Crystal & Symmetry & System & Method & Remark & Surface energy [J/m2] \\
\hline
Au5Zn4Ge & P4/mmm, no. 123 & (101) surface plane, 6.3 Å film & DFT (PBEsol) & - & 0.94 \\
Pt3Ni & Pmmm, no. 47 & (110) surface plane, 6.6 Å film & HSE06 hybrid DFT & doubtful: it includes the strain energy of another functional's geometry & 1.47 \\
Ti3In & Pm-3m, no. 221 & (111) surface plane, 11.9 Å film & HSE03 & doubtful: it includes the strain energy of another functional's geometry & 1.80 \\
Ti4TaRu5 & P4/mmm, no. 123 & (101) surface plane, 12.0 Å film & DFT (PBEsol) & - & 3.13 \\
MnFeGe & Pmmn, no. 59 & (010) surface plane, 7.5 Å film & r2SCAN meta-GGA & - & 1.71 \\
RhPdAs & P-62m, no. 189 & (10-10) surface plane, 16.7 Å film & mBEEF & doubtful: it includes the strain energy of another functional's geometry & 1.34 \\
NaCuF3 & Pnma & (100) surface, 8.3 Å film & r2SCAN+D3(BJ) & doubtful: it includes the strain energy of another functional's geometry & 0.51 \\
Sc2TaNbGe2 & P-4m2 & (001) surface, 14.7 Å film & MACE-MPA-0 (machine-learned potential) & - & 1.08 \\
Mo5Pt4 & I4/mmm, no. 139 & (110) surface plane, 5.9 Å film & r2SCAN+SOC & doubtful: it includes the strain energy of another functional's geometry & 2.28 \\
BeZn3S2Se2 & R3m, no. 160 & (11-20) surface plane, 7.6 Å film & SG4 & doubtful: it includes the strain energy of another functional's geometry & 0.41 \\
Sc4TiN5 & I4/mmm, no. 139 & (110) surface plane, 6.6 Å film & HSEsol & doubtful: it includes the strain energy of another functional's geometry & 1.46 \\
Co4NiCu & P3m1, no. 156 & (11-20) surface plane, 7.4 Å film & r2SCAN meta-GGA & - & 2.42 \\